(101) tetragonal AlZnPt2 surface in P4/mmm, no. 123
functional: r2SCAN+rVV10
surface energy γ: 1.80 J/m²

tetragonal CuSrN in P4/mmm, no. 123
functional: r2SCAN+rVV10
net magnetic moment μ: 0.00 μ_B/atom